Simulation summary

At the HSE06 hybrid DFT level, a C vacancy near the interface of SiO2 on 4H-SiC(11-20) (on the 4H-SiC side, 3.8 Å from interface 2, site with 4 Si nearest neighbors) (remark: one site in one model; a metastable level; includes a wider rearrangement of the stack; the carrier is trapped on other atoms nearby; this method missed its lab check) shows a Fermi level above the 4H-SiC VBM at which charge states -1 and -2 have equal formation energy of 2.57 eV, a -1/-2 ionization level below the CBM of 4H-SiC of 0.57 eV, a trap energy E_T − E_V for the -1/-2 transition, with respect to the a-SiO2 valence band of 4.69 eV and a (-1/-2) charge transition level below the CBM of amorphous SiO2 of 2.78 eV.